Simulation summary

formula & space group & system & method & volume [Å³/atom] \\
\hline
ordered Hf$_{0.125}$Zr$_{0.875}$ & Immm & +1.2% biaxial strain in the (100) plane & PET-OMAD-S (machine-learned potential) & 22.5 \\
Ti$_{6}$C & P$\bar{3}$1m & - & HSE06 & 15.6 \\
ordered Ir$_{2}$Te$_{1.25}$S$_{1.75}$ & P1 & +2.4% biaxial strain in the (001) plane & PBEsol & 19.0 \\
TlAgCdS$_{2}$ & P2/c & - & HSE06 & 27.4 \\